{"formula": "Cu3AsS4", "sg": "Pmn21", "case": "Te substituting for S (site 2 of 3), 1 in 16", "xc": "DFT-HSE06", "remark": "doubtful: it includes the strain energy of another functional's geometry", "ΔE_sub [eV]": 0.93}
{"formula": "monoclinic PbGeP2O8", "sg": "C2/c", "case": "Va_Ge^0 defect, 48-atom cell", "xc": "DFT-HSE06", "computed widest DOS gap near the Fermi level EF [eV]": 3.952, "computed HOMO-LUMO energy gap ΔEHL [eV]": 0.182, "total magnetic moment per cell [μ_B]": 2, "maximum local spin moment [μ_B]": 0.662}
{"formula": "(110)-oriented cubic IrCrVSi surface", "sg": "F-43m", "case": "8.2 Å film", "xc": "DFT-r2SCAN", "remark": "doubtful: it includes the strain energy of another functional's geometry", "γ_surf [J m-2]": 2.12}
{"formula": "tetragonal Tl2FrCl3", "sg": "I4/mmm", "case": "Va_Cl^0 defect (next to 1 Fr and 5 Tl), 30-atom cell, from the pure elements", "xc": "SOGGA", "E_f [eV]": 3.14}
{"formula": "rhombohedral V2Ta3C5", "sg": "R-3m", "xc": "PBEsol+DMFT", "largest lasting magnetic moment of any d shell in the paramagnetic regime [μ_B]": 0.158, "largest instantaneous d-shell moment m_inst [μ_B]": 1.762}
{"formula": "(100)-oriented orthorhombic VAgRb2Se4 surface", "sg": "Fddd", "case": "5.9 Å film", "xc": "DFT-r2SCAN", "γ_surf [J m-2]": 0.65}
{"formula": "BiMnSe2Br", "case": "(001) film, about 13 Å thick, with As for the outermost Bi", "xc": "DFT-PBEsol", "work function [eV]": 4.90}
{"formula": "(110)-oriented monoclinic manganese gallium oxide surface", "sg": "C2/m", "case": "11.5 Å film", "xc": "N12", "remark": "not the ground state", "computed electronic band gap [eV]": 0.48}
{"formula": "trigonal Zn8RuMg3", "sg": "P3m1", "case": "Cd_Mg defect (next to 1 Mg, 3 Ru and 12 Zn), 1 in 9", "xc": "WC", "DOS within ~0.4 eV of EF [states/eV per atom]": 0.249}
{"formula": "TiRh4Al5", "sg": "P4/mmm", "case": "neutral Ti vacancy, 40-atom cell, from the pure elements", "xc": "DFT-PBEsol", "E_f [eV]": 2.14}
{"formula": "LaZrCu", "sg": "Cmcm", "case": "(100) surface, 10.1 Å film", "xc": "DFT-r2SCAN", "γ_surf [J m-2]": 1.16}
{"formula": "monoclinic ZnSc4S2", "sg": "P21/m", "case": "Cl_S defect, 1 in 8", "xc": "DFT-HSE06", "remark": "doubtful: it includes the strain energy of another functional's geometry", "ΔE_sub [eV]": 1.68}
{"formula": "trigonal TaZr2HfN4", "sg": "P3m1", "case": "Va_Hf^0 defect, 32-atom cell, from the pure elements", "xc": "DFT-r2SCAN", "E_f [eV]": 2.43}
{"formula": "monoclinic Zn3CdMg3O7", "sg": "Cm", "case": "O_i^0 defect, 28-atom cell", "xc": "HISS", "computed widest DOS gap near the Fermi level EF [eV]": 3.910, "computed HOMO-LUMO energy gap ΔEHL [eV]": 3.910}
{"formula": "cubic cadmium peroxide", "case": "Va_O^0 defect, 24-atom cell, Cd-rich", "xc": "MS1", "remark": "doubtful: it includes the strain energy of another functional's geometry", "E_f [eV]": -0.31}
{"formula": "rutile iridium dioxide", "case": "Li_Ir defect, 1 in 8", "xc": "DFT-PBEsol", "DOS within ~0.4 eV of EF [states/eV per atom]": 0.470}
{"formula": "mitrofanovite Pt3Te4", "case": "Cd_Pt defect (next to 3 Pt and 3 Te), 1 in 12", "xc": "DFT-r2SCAN", "DOS within ~0.4 eV of EF [states/eV per atom]": 0.326}
{"formula": "monoclinic VWS4", "sg": "Cm", "xc": "mBEEF", "DOS within ~0.2 eV of EF [states/eV per atom]": 0.429}
{"formula": "orthorhombic Al2GaIn2As5", "sg": "Imm2", "xc": "PET-OMAD-S (machine-learned potential)", "elastic Debye temperature θD [K]": 280.8}
{"formula": "monoclinic gold monoiodide", "sg": "C2/m", "case": "sheet, 2 layers", "xc": "DFT (LDA)", "remark": "doubtful", "electron band mass [m0]": 1.50}
{"formula": "tetragonal Al2Cu2PdIrTi2", "sg": "P-4m2", "case": "Fe_Pd defect, 1 in 4", "xc": "DFT-r2SCAN", "a [Å]": 4.279, "unit-cell edge length c [Å]": 6.066, "avg. dopant–NN distance (8 neighbors) [Å]": 2.557, "change in cell volume per atom [%]": -1.322}
{"formula": "tetragonal Ga2CuPtY", "sg": "P4/nmm", "case": "Al_Pt defect, 1 in 6", "xc": "DFT-HSE06", "DOS within ~0.4 eV of EF [states/eV per atom]": 0.386}
{"formula": "(100)-oriented tetragonal Ag3Pt surface", "sg": "I4/mmm", "case": "8.1 Å film", "xc": "HSE12s+SOC", "remark": "doubtful: it includes the strain energy of another functional's geometry", "γ_surf [J m-2]": 1.03}
{"formula": "(100)-oriented β-strontium hafnium sulfide surface", "case": "3.5 Å film", "xc": "DFT-PBEsol", "γ_surf [J m-2]": 1.01}
{"formula": "In6P5As", "sg": "P-4m2", "case": "S substituting for P (site 2 of 3), 1 in 10", "xc": "DFT (LDA)", "remark": "doubtful: it includes the strain energy of another functional's geometry", "ΔE_sub [eV]": -0.06}
{"formula": "trigonal GaInNAs", "sg": "P3m1", "case": "Cd_In defect, 1 in 9", "xc": "PET-OMat-S (machine-learned potential)", "ΔE_sub [eV]": 0.56}
{"formula": "tetragonal Ni2NbHfSi4", "sg": "P4mm", "xc": "HSE03", "computed electronic band gap [eV]": 0.00}
{"formula": "(110)-oriented tetragonal Au4ZrSc5 surface", "sg": "P4/mmm", "case": "9.4 Å film", "xc": "HISS", "DOS within ~0.2 eV of EF [states/eV per atom]": 0.617}
{"formula": "(010)-oriented orthorhombic AuCaSr2 surface", "sg": "Pnma", "case": "5.2 Å film", "xc": "DFT-r2SCAN", "γ_surf [J m-2]": 0.46}
{"formula": "low-pressure magnesium boronitride", "case": "P_N defect (5-fold site), 1 in 24", "xc": "DFT (LDA)", "computed widest DOS gap near the Fermi level EF [eV]": 0.421, "computed HOMO-LUMO energy gap ΔEHL [eV]": 0.421}
{"formula": "rhombohedral Cu3Ir2Mo3", "sg": "R32", "xc": "DFT-PBEsol", "DOS within ~0.4 eV of EF [states/eV per atom]": 0.674}
{"formula": "trigonal MnLiTl2H6", "sg": "P-3m1", "xc": "DFT-PBEsol", "polycrystalline transverse sound velocity [km/s]": 1.180, "elastic Debye temperature θD [K]": 173.1}